Calculated properties

We ran HSE06 ΔSCF on r²SCAN+rVV10 geometries on an O atom (in C2H3O2; bonded to C, and to Zr of the surface; one of 2 alike) of reacted acetic acid (split into C2H3O2 (on Zr) and H (on O)) on clean monoclinic ZrO2(-111) slab (surface concentration Γ = 0.75 nm⁻²) (remark: its lab check passed, but had no case like this; other products may be lower) and found that its O 1s XPS peak position on a binding-energy scale zeroed at the adsorbate-free surface's vacuum level and calibrated with one measured line is 537.11 eV and its O 1s CLS relative to the substrate component is 1.93 eV.

We ran scalar-relativistic LDA on a single gas-phase pair of neutral Zn and Zr atoms (lowest-lying state found, classical elastic scattering, repulsive part of the interaction, vs. relative kinetic energy) (remark: not checked against measurements) and found that its diffusion cross-section Q⁽¹⁾ at E = 100 eV is 4.05 Å², its diffusion cross-section Q⁽¹⁾ at E = 300 eV is 2.50 Å², its diffusion cross-section Q⁽¹⁾ at E = 1000 eV is 1.39 Å² and its diffusion cross-section Q⁽¹⁾ at E = 3000 eV is 0.745 Å².

We ran PBE0-D3(BJ) on the gas-phase reaction Pt(CH3)2(CO)2 → Pt(CH3)(CO)2 + CH3 (remark: not checked against measurements) and found that its ΔrH(298 K) is 259.4 kJ/mol and its entropy of reaction at 298 K and 1 bar is 159 J/(mol K).

We ran PBE0-D3(BJ)//ωB97X-D3(BJ) on gaseous CuCl(PF3) (name: chloro(trifluorophosphine)copper) (remark: not checked against measurements; the double hybrid and the other functionals disagree) and found that its adiabatic ionization energy is 9.76 eV.

When the reaction SiH4(g) → SiH3* + H* (dissociative adsorption) at the two atoms of one dimer (bare As and bare As) on clean GaAs(001)-c(4×4)β surface (middle dimer in its block, cell area 1.28 nm²) is calculated with RPBE//r²SCAN+rVV10 (remark: r2SCAN+rVV10 missed its lab check on barriers; other bonds change too), the Ea,rev is 0.59 eV.

We ran HSE06-D3(BJ)//r²SCAN+rVV10 with a ωB97M-V cluster correction on the etch step (*O)2Si(OH)2 + H2O(g) + NH3(g) → (*O)Si(OH)3 + *OH + NH3(g) (H2O breaking the Si-O back bond, with NH3 as the proton's relay; once the site has reacted with 1 H2O) on α-cristobalite SiO2(101) with 4.9 single silanols per nm² (1.63 nm² cell) (remark: r2SCAN+rVV10 missed its lab check on barriers; a higher saddle may lie on the way; the saddle covers only a later part of the step) and found that its Ea (from the adsorbed state) is 1.01 eV and its transition-state energy minus the sum of the isolated reactant energies is -0.28 eV.

When the N_O defect in a-In-Ga-Zn-O with a cation ratio of In:Ga:Zn = 2:1:3 (4-fold O site, pre-defect distances 1.98/2.08 Å to Zn and 2.17/2.22 Å to In) is calculated with r²SCAN (remark: a learned potential made the glass; not checked against measurements, and a related check on crystals missed; one site in one model), the charge-state transition level (−/+) referenced to the VBM is 0.51 eV.

When an O atom (neighbours Ga at 1.82 Å (which has 4 O), Zn at 1.90 Å (4 O), Ga at 2.06 Å (5 O)) in a-InGaZnO (In:Ga:Zn = 1:3:6) (pristine structure from quench run 3, 1 eV line broadening, absolute energy scale set by the measured peak of ZnO) is calculated with r²SCAN with half a core hole (remark: not checked against measurements; a learned potential made the glass), the O K-edge σ_abs at peak 1 of 3 is 0.84 Mb, the peak absorption cross section at the oxygen K edge (2nd peak out of 3) is 1.13 Mb and the oxygen K-edge X-ray absorption cross section at peak 3 of 3 is 0.73 Mb.

When P substituting for Ru at an intrinsic stacking fault (ISF) on (111) in Ru in Fm-3m is calculated with r²SCAN (VASP) (remark: not checked against measurements; the reference site may not be converged), the segregation energy at the site closest to the fault plane (negative = bound) is 0.347 eV and the ΔE_seg (most favorable site near the fault, negative = segregation favored) is -0.022 eV.

When an intermediate structure along the reaction coordinate for gas-phase NH3 addition to WO2Cl2 yielding W(NH2O)(OH)Cl2 (singlet, whose only reacting bonds are the old H-N and the new N-O) is calculated with r²SCAN-D4//ωB97X-D3(BJ) (remark: not checked against measurements; strong spin-orbit coupling is left out), the enthalpy relative to the separated reactants at 298 K is 401.3 kJ/mol.

We ran r²SCAN on an O atom (bonded to 2 Ga and 1 Zn; 2.75 Å from the defect) at an O vacancy (charge 0; the missing O was bonded to 1 In, 2 Ga and 1 Zn; nearest metals Ga at 1.6 Å, In at 1.7 Å, Ga at 2.5 Å, Zn at 2.6 Å and In at 3.8 Å) in a-InGaZnO (In:Ga:Zn = 1:2:1) (remark: not checked against measurements; a learned potential made the glass; with the core hole its sign may differ) and found that its initial-state ΔBE(O 1s) vs. the O mean in the defect-free film is -0.05 eV and its initial-state O 1s core-level shift (CLS) from the same atom's binding energy in the pristine structure is 0.12 eV.

When a freestanding nanowire (growth direction [001], diameter 0.59 nm) of Mo2N in I41/amd (18 atoms per unit cell, composition Mo12N6) is calculated with r²SCAN (remark: this method missed its lab check on elements' work functions; counted from a Fermi level inside its gap), the Φ is 3.65 eV.

We ran LAK on r²SCAN geometries on a Zn atom (bonded to 4 O; 2.67 Å from the defect) at interstitial H (charge -1; as a hydroxyl; nearest metals In at 2.6 Å, In at 2.6 Å, Zn at 2.7 Å, In at 2.7 Å and In at 2.9 Å) in non-crystalline In-Zn oxide of metal composition In:Zn = 1:1 (remark: such values missed their lab check; a learned potential made the glass; it may ionize in a larger cell; metals trap two of the electrons, and in HSE06 such forms are almost never as stable as charge +1) and found that its QCC C_Q for Zn-67 is 24.0 MHz.

We ran RPBE//rev-vdW-DF2 on MoO2(C2H4)F(ads) on Mo(110) (remark: the same calculation in rev-vdW-DF2 missed its lab check) and found that its reaction energy of formation from solid molybdenum and the gases CH4, HF, H2O and H2 is -0.66 eV.

When dissociation of adsorbed SiCl2F2 into SiClF2* and Cl* on Si-terminated CoSi2(111) is calculated with harmonic transition-state theory on r²SCAN+rVV10//rev-vdW-DF2 (remark: the same calculation in rev-vdW-DF2 missed its lab check on barriers), the log10 of the forward rate constant in s⁻¹ at 200 °C is 1.7, the log10 of the forward rate constant in s⁻¹ at 300 °C is 3.6, the log10 of the forward rate constant in s⁻¹ at 400 °C is 4.9, the 300 °C reverse rate constant per site at unit coverages, log10(k/s⁻¹) is -4.5 and the log10 of the reactive sticking coefficient at 300 °C is -9.9.

We ran r²SCAN-D4//ωB97X-D3(BJ) on the gas-phase dissociative electron attachment e⁻ + InMe2(SH) → InMe2 + SH⁻ (remark: not checked against measurements) and found that its 0 K thermochemical limit for the reaction is 1.10 eV.

When an O atom (bonded to 3 In and 1 Zn at 1.92 to 2.32 Å) in amorphous InGaZnO4 (defect-free, quenched sample 2) is calculated with HSE06 on r²SCAN geometries (remark: such values missed their lab check; a learned potential made the glass), the electric quadrupole coupling constant C_Q of the O-17 nucleus is 5.08 MHz.

When O_i–H_i in monoclinic HfO2 (charge +1, at a 3-fold site of O, C1 symmetry, local vibrational mode: the 2nd highest of 4, a bend or wag of H across its bond to O) is calculated with r²SCAN, the harmonic vibrational wavenumber is 917 1/cm and the harmonic vibrational frequency with ¹⁸O substituted for ¹⁶O at an O site 0.97 Å from the defect H atom is 913 1/cm.

We ran r²SCAN on GaN:In (50 cat%), layered hexagonal structure with the layers fixed flat (fully relaxed, single Ga24In24N48 SQS) (remark: the same calculation in HSE06 missed its lab check) and found that its theoretical bandgap energy (counting any defect levels) is 0.86 eV.

We ran r²SCAN on a freestanding 0.66-nm-thick (100)-oriented thin film of CoSi in P213 (thickness: 12 atomic layers, termination on both faces: Co/Si cut 0.87 Å above the next Co/Si layer, temperature: 300 K, current direction: more conductive in-plane <100>, projection: atomic spheres) (remark: magnetic here, unlike the bulk, perhaps spuriously; functionals differ widely on its moments) and found that its fraction of the ballistic conductance carried by layer 1 from the top (Co) is 12.2 %, its fraction of the ballistic conductance carried by layer 2 from the top (Si) is 1.7 %, its fraction of the ballistic conductance carried by layer 3 from the top (Si) is 3.1 %, its fraction of the ballistic conductance carried by layer 4 from the top (Co) is 19.0 %, its fraction of the ballistic conductance carried by layer 5 from the top (Co) is 11.4 % and its fraction of the ballistic conductance carried by layer 6 from the top (Si) is 1.2 %.

When gaseous Ru(allyl)2(cod) (name: bis(allyl)(1,5-cyclooctadiene)ruthenium) is calculated with r²SCAN-D4//ωB97X-D3(BJ) (remark: not checked against measurements; the ion is at best metastable), the adiabatic EA with rearrangement of the anion is 0.13 eV and the vertical detachment energy of the rearranged anion is 1.61 eV.

We ran r²SCAN on a Si dangling bond (backed by two N and one O) with added H near the interface of Si2N2O on Si(001) (in the amorphous Si2N2O, 3.5 Å away from interface 1) (remark: one site in one model; this method missed its lab check) and found that its d(Si-H), q = 0 is 1.456 angstrom, its ωe of the Si-H stretch, charge state 0 is 2388 1/cm, its anharmonic Si-H stretch vibration wavenumber, q = 0 is 2331 1/cm, its Si-D stretch frequency in the harmonic approximation, charge state 0 is 1718 1/cm and its anharmonically corrected Si-D stretch wavenumber for charge state 0 is 1688 1/cm.

When dissociative electron ionisation of isolated Sn(OH) (products: Sn⁺, OH, 2 e⁻) is calculated with CCSD(T)//ωB97X-D3(BJ) (remark: not checked against measurements), the 0 K thermochemical limit for the reaction is 10.85 eV.

When an interstitial O2 molecule in a-InZnO with In:Zn = 5:1 (cavity-adjacent position occupied in the 0 charge state by spin-triplet O2, both O atoms uncoordinated by metal) is calculated with HISS (remark: a learned potential made the glass; not checked against measurements, and a related check on crystals missed; one site in one model), the charge-state transition level (2−/0) under the CBM is 0.99 eV.